Calculated properties

crystal, space group, case, method, remark, result
gaseous HfCl(NH3)⁻, -, "triplet, anion of: amminechlorohafnium", r2SCAN-D4//ωB97X-D3(BJ), "the singlet is spin-contaminated, so the true gap is probably about twice this; a ground state's spin is unsure; more diffuse functions might bind the anion more", relative electronic energy of the singlet (triplet = 0) 0.11 eV
aqueous [Sc(C5H7O2)(H2O)5]²⁺, -, "capped trigonal prismatic, singlet, ligand bound by 2 carbonyl O; ligand, in any protonation state: acetylacetonate", B3LYP-D4/C-PCM with no outer waters, -, highest vibrational wavenumber in the harmonic approximation 3837 cm-1
the aqueous cleavage of the Si-N bond of Si(NH2)3-NH2 (a cluster model of silicon nitride) by water (helped by H2SO4), -, "3 further explicit waters, etchant at 1 mol/L, its parts already together, associative path", ωB97M-V/SMD//B3LYP-D4, this method missed its lab check; ωB97M-V's Si-N barriers are far below those from measured etch rates, "overall free-energy barrier ΔG‡ (25 °C, largest climb from the reactants or any earlier minimum, even an off-pathway one) 47.3 kJ/mol; log10 k (Eyring, per bond, k in s⁻¹, 25 °C, 1 M preassociated etchant) 4.5"
ScPt2Sn, Fm-3m, r2SCAN structure, PBEsol + Boltzmann transport with a constant mean free path, the same calculation in r2SCAN missed its lab check; the lattice has imaginary phonons at 295 K in one or more functionals, low-field Hall coefficient R_0 at T = 295 K 0.091 ×10⁻¹⁰ m³/C